Calculated properties

With PBEsol+D3(BJ), we obtain for ordered Ge₀.₅Si₀.₅O₂ (100) [C2/m] (4.4 Å thick) a work function of 6.23 eV.
Calculations on Al3InPAs2Sb [Pmm2] with PBE yield a shear modulus (Hill average) of 34.29 GPa, a Young's modulus (Hill average) of 86.46 GPa, a highest zone-centre vibration of the computed cell of 408.4 cm⁻¹, an energy of mixing from In4PAs2Sb and Al4PAs2Sb in the Pmm2 structure of 8.199 meV/atom, a Poisson's ratio (Hill average) of 0.261 and a Vickers hardness (empirical estimate) of 5.178 GPa.